{"compound": "Ag2PtO2", "space_group": "P-3m1", "method": "r2SCAN", "remark": "the magnetic order is undecided", "magnetic moment [μB per atom]": 0.00}
{"compound": "rhombohedral TbScCl₆", "space_group": "R-3, No. 148", "method": "r2SCAN+rVV10", "remark": "4f moments left out", "magnetic moment [μB per atom]": 0.00}
{"compound": "orthorhombic Mo₅P₄S", "space_group": "Amm2, No. 38", "method": "r2SCAN", "magnetic moment [μB per atom]": 0.00}
{"compound": "NASICON lithium titanium phosphate", "method": "r2SCAN", "magnetic moment [μB per atom]": 0.00}
{"compound": "cubic Re₃As₇", "space_group": "Im-3m, No. 229", "method": "r2SCAN", "magnetic moment [μB per atom]": 0.00}
{"compound": "trigonal NaSr₈N₄I₅", "space_group": "P-3m1, No. 164", "method": "r2SCAN+rVV10", "magnetic moment [μB per atom]": 0.00}
{"compound": "hexagonal KPtSb", "space_group": "P6₃/mmc, No. 194", "method": "PBE", "magnetic moment [μB per atom]": 0.00}
{"compound": "orthorhombic KNaMoO₄", "space_group": "Cmcm, No. 63", "method": "LDA", "magnetic moment [μB per atom]": 0.00}
{"compound": "tetragonal Mg₄Cu₃Sn₄", "space_group": "P-4m2, No. 115", "method": "r2SCAN", "magnetic moment [μB per atom]": 0.00}
{"compound": "tetragonal HfVMoGa₄", "space_group": "I-4m2, No. 119", "method": "r2SCAN", "remark": "the magnetic order is undecided", "magnetic moment [μB per atom]": 0.00}
{"compound": "tetragonal Mg₁₀Pd₉Au₂", "space_group": "I4/mmm, No. 139", "method": "r2SCAN", "magnetic moment [μB per atom]": 0.00}
{"compound": "orthorhombic HoPdCu₄", "space_group": "Cmmm, No. 65", "method": "r2SCAN", "remark": "4f moments left out", "magnetic moment [μB per atom]": 0.00}
{"compound": "tetragonal AcIr₄B₄", "space_group": "P4₂/n, No. 86", "method": "r2SCAN", "magnetic moment [μB per atom]": 0.00}
{"compound": "Y2O2(CO3)", "space_group": "Cm", "method": "r2SCAN", "magnetic moment [μB per atom]": 0.00}
{"compound": "orthorhombic Cs₂Li₂TiO₄", "space_group": "Ibam, No. 72", "method": "r2SCAN", "magnetic moment [μB per atom]": 0.00}
{"compound": "cubic ZrCu₂Zn", "space_group": "Fm-3m, No. 225", "method": "r2SCAN", "magnetic moment [μB per atom]": 0.00}